Computed values

diffusion of the Si self-interstitial along the Σ3 (112)[1-10] symmetric tilt grain boundary in fluorite CoSi2
functional: RPBE
remark: not checked against measurements; the defect's lowest form includes an antisite, and might come apart
migration barrier in the easiest direction minus the bulk's, plus the segregation energy: -2.16 eV